First-principles data

HSEsol run on SrRh₂B₂N (space group I4/mmm, no. 139), at 10 GPa finished: lowest optical phonon at the zone centre (negative if imaginary) = 140.1 cm⁻¹
r²SCAN run on Pt₅Au (space group P4/mmm, no. 123), at 5 GPa finished: lowest optical phonon at the zone centre (negative if imaginary) = 47.27 cm⁻¹
r²SCAN run on B₂Al₂P₃Sb (space group R3m, no. 160) finished: lowest optical phonon at the zone centre (negative if imaginary) = 43.11 cm⁻¹
MACE-MPA-0 (machine-learned potential) run on Zr₃SiC (space group Pm-3m, no. 221) finished: lowest optical phonon at the zone centre (negative if imaginary) = 97.17 cm⁻¹
optPBE-vdW run on CsRbAu₂O₄ (space group Amm2, no. 38), at 3 GPa (remark: doubtful: it relaxed to a cell whose proportions differ from the given one's by over 8%) finished: lowest optical phonon at the zone centre (negative if imaginary) = 34.71 cm⁻¹
PBEsol run on ScTiMn4 (space group F-43m), -2% biaxial strain in the (111) plane finished: lowest optical phonon at the zone centre (negative if imaginary) = 171.8 cm⁻¹
PBEsol run on BaAs₃ (space group C2/m, no. 12), +1.6% equibiaxial strain in (001), other strain components zero finished: lowest optical phonon at the zone centre (negative if imaginary) = 44.07 cm⁻¹
PBEsol run on CAS2 (CaAl₂Si₂O₈) (space group P-3, no. 147) finished: lowest optical phonon at the zone centre (negative if imaginary) = 114.9 cm⁻¹, mean electronic relative permittivity = 2.690, long-wavelength refractive index (mean over directions) = 1.640, birefringence (extraordinary less ordinary index) = 0.008; vs measured: CaAl2Si2O8 (anorthite, P-1): refractive index = 1.59 (at 589 nm, average index), size of the birefringence = 0.013 (at 589 nm, approximate value)